Computed values

orthorhombic KCNS, neutral point defect V_K, 32-atom supercell | r2SCAN | net μ_spin per cell 0.997 Bohr magnetons | maximum site-projected spin moment 0.071 Bohr magnetons
CoPtSe4, neutral point defect V_Co in a sheet, 36-site supercell, all Δμ = 0 relative to the elemental phases | r²SCAN+rVV10 | formation energy E_f 2.24 eV
Y2ScInN4 (space group No. 12), neutral point defect V_Y (site 2 of 2), 32-atom supercell | AM05 (remark: doubtful: the moment doesn't fit the electron count, so bands are partly filled on this k-mesh) | net μ_spin per cell 2.59 Bohr magnetons | maximum site-projected spin moment 0.303 Bohr magnetons
CdZn2Te3 (space group No. 20), neutral point defect V_Zn (site 2 of 2), 24-site supercell, all Δμ = 0 relative to the elemental phases | MS-PBEl (remark: doubtful: it includes the strain energy of another functional's geometry) | formation energy E_f 2.39 eV
In2BiTe (space group No. 63), (001)-oriented surface, t_film = 12.4 Å | SG4 | work function φ 3.99 eV
CaHfIr (space group No. 129), point defect Ti_Hf, sublattice concentration 1/8 | r2SCAN | average DOS within approximately ±0.4 eV of the Fermi level 0.870 states/eV per atom
Sn3Se4 (space group C2/m) | vdW-DF2 (remark: doubtful: it includes the strain energy of another functional's geometry) | E_form -0.28 eV/atom
Sr2PtPd3Si4 (space group No. 21), neutral point defect V_Pd (4-fold site), 30-atom supercell | r2SCAN | average DOS within approximately ±0.4 eV of the Fermi level 0.444 states/eV per atom